First-principles data

Within r2SCAN+rVV10//rev-vdW-DF2, H2O adsorbed on Ru(0001) precovered with 1.9 (EtCp) per nm² (1.59 nm² cell) (remark: the same calculation in rev-vdW-DF2 missed its lab check on clean surfaces; the clean surface's cell may differ in width) is found to have a ΔΔE_ads vs. clean surface (positive = weaker binding) of 0.15 eV.

Within rev-vdW-DF2, Mo(CH2CHCH2)Cp(CO)2 adsorbed on Mo(110) precovered with 1.7 (Cp) per nm² (1.75 nm² cell) (remark: this method missed its lab check on clean surfaces; an adsorbed state may be short-lived; it may split as it lands) is found to have a ΔΔE_ads vs. clean surface (positive = weaker binding) of 0.12 eV.